{"compound": "CH3 on the Al-terminated (110) surface of γ-TiAl bearing 11.0 C atoms per nm²", "system": "simulation cell of 1.37 nm² in the surface plane", "method": "rev-vdW-DF2", "remark": "the surface itself rearranges; the layer rearranges into a lower form than its reference; the layer has a lower arrangement that the search missed; may include a further rebuilding of the surface", "highest harmonic wavenumber of the adsorbate [cm-1]": 2997}